Calculated properties

[PBEsol on HSE06 geometries] bixbyite In2O3, Na_In, charge -1, spin 1/2, on the In site with 6 O at a mean 2.18 Å, about C1 symmetry, nucleus: In with 6 O at 2.15 to 2.22 Å, 4.54 Å from the atom with the most spin (remark: this charge is never the stable one; the isotropic part lacks core polarization): ¹¹⁵In isotropic hyperfine constant = -39.3 MHz, ¹¹⁵In dipolar hyperfine coupling T (A∥ = A_iso + 2T) = 1.78 MHz